When TiRh4Zn2In (space group P4/mmm, No. 123) is calculated with r2SCAN meta-GGA, the reflectance (λ = 450 nm) is 55 %, the reflectance (λ = 550 nm) is 54 %, the reflectance (λ = 633 nm) is 54 % and the reflectance (λ = 650 nm) is 55 %.
We ran r2SCAN meta-GGA on MgGaAl14 (space group Amm2, No. 38) and found that its reflectance (λ = 450 nm) is 94 %, its reflectance (λ = 550 nm) is 94 %, its reflectance (λ = 633 nm) is 93 % and its reflectance (λ = 650 nm) is 93 %.
When La6CN3F2 (space group C2/m, No. 12) is calculated with r2SCAN meta-GGA, the reflectance (λ = 450 nm) is 13 %, the reflectance (λ = 550 nm) is 17 %, the reflectance (λ = 633 nm) is 24 % and the reflectance (λ = 650 nm) is 27 %.
We ran r2SCAN meta-GGA on LaRhIr2Al4 (space group R-3m, No. 166) and found that its reflectance (λ = 450 nm) is 50 %, its reflectance (λ = 550 nm) is 50 %, its reflectance (λ = 633 nm) is 48 % and its reflectance (λ = 650 nm) is 49 %.
When SrFeB (space group P4/nmm, No. 129) is calculated with r2SCAN+rVV10, the reflectance (λ = 450 nm) is 30 %, the reflectance (λ = 550 nm) is 33 %, the reflectance (λ = 633 nm) is 36 % and the reflectance (λ = 650 nm) is 36 %.
We ran r2SCAN meta-GGA on SrIr2 (space group Fd-3m, No. 227) and found that its reflectance (λ = 450 nm) is 66 %, its reflectance (λ = 550 nm) is 73 %, its reflectance (λ = 633 nm) is 70 % and its reflectance (λ = 650 nm) is 69 %.
We ran r2SCAN meta-GGA on Sr2AuGa (space group P21/m, No. 11) and found that its reflectance (λ = 450 nm) is 37 %, its reflectance (λ = 550 nm) is 47 %, its reflectance (λ = 633 nm) is 58 % and its reflectance (λ = 650 nm) is 60 %.
We ran r2SCAN meta-GGA on LaPt2As2 (space group I4/mmm, No. 139) and found that its reflectance (λ = 450 nm) is 46 %, its reflectance (λ = 550 nm) is 43 %, its reflectance (λ = 633 nm) is 49 % and its reflectance (λ = 650 nm) is 51 %.
When YCuIn (space group Pmma, No. 51) is calculated with r2SCAN meta-GGA, the reflectance (λ = 450 nm) is 51 %, the reflectance (λ = 550 nm) is 53 %, the reflectance (λ = 633 nm) is 57 % and the reflectance (λ = 650 nm) is 57 %.
When HfTi5N6 (space group C2/m, No. 12) is calculated with r2SCAN meta-GGA, the reflectance (λ = 450 nm) is 21 %, the reflectance (λ = 550 nm) is 74 %, the reflectance (λ = 633 nm) is 87 % and the reflectance (λ = 650 nm) is 88 %.
When ZrCoNiGa (space group F-43m, No. 216) is calculated with r2SCAN meta-GGA, the reflectance (λ = 450 nm) is 40 %, the reflectance (λ = 550 nm) is 52 %, the reflectance (λ = 633 nm) is 59 % and the reflectance (λ = 650 nm) is 58 %.
We ran r2SCAN meta-GGA on Sc3ZnO (space group Cmcm, No. 63) and found that its reflectance (λ = 450 nm) is 38 %, its reflectance (λ = 550 nm) is 48 %, its reflectance (λ = 633 nm) is 49 % and its reflectance (λ = 650 nm) is 49 %.
When NiAuBi4 (space group C2/c, No. 15) is calculated with r2SCAN+rVV10, the reflectance (λ = 450 nm) is 64 %, the reflectance (λ = 550 nm) is 62 %, the reflectance (λ = 633 nm) is 63 % and the reflectance (λ = 650 nm) is 64 %.
When SrCu4P2 (space group P42/mnm) is calculated with r2SCAN meta-GGA, the reflectance (λ = 450 nm) is 42 %, the reflectance (λ = 550 nm) is 48 %, the reflectance (λ = 633 nm) is 47 % and the reflectance (λ = 650 nm) is 46 %.
When La2Ni3 (space group Cmce) is calculated with r2SCAN meta-GGA, the reflectance (λ = 450 nm) is 55 %, the reflectance (λ = 550 nm) is 58 %, the reflectance (λ = 633 nm) is 60 % and the reflectance (λ = 650 nm) is 61 %.
When Ti3Se2S4 (space group P3m1) is calculated with r2SCAN+rVV10, the reflectance (λ = 450 nm) is 26 %, the reflectance (λ = 550 nm) is 42 %, the reflectance (λ = 633 nm) is 42 % and the reflectance (λ = 650 nm) is 43 %.